DFT results

PdSi (Pnma), 0.2 at.% excess Pd by r2SCAN + transition-state theory with r2SCAN vibrations (remark: this method missed its lab check on diffusion in compounds; a lower path may exist) => activation energy for net-transport (not tracer) diffusion of Pd along the a axis at 300 °C 1.34 eV, lg D of Pd parallel to a at 100 °C, mass-transport diffusivity rather than tracer diffusivity, D in cm² s⁻¹ -24.5, lg D of Pd parallel to a at 300 °C, mass-transport diffusivity rather than tracer diffusivity, D in cm² s⁻¹ -18.2, lg D of Pd parallel to a at 400 °C, mass-transport diffusivity rather than tracer diffusivity, D in cm² s⁻¹ -16.5, Arrhenius prefactor of the a-axis net-transport (non-tracer) diffusivity of Pd 4e-07 cm²/s, ΔV* for Pd diffusion ∥ a (net transport, not tracer) -0.61 atomic volumes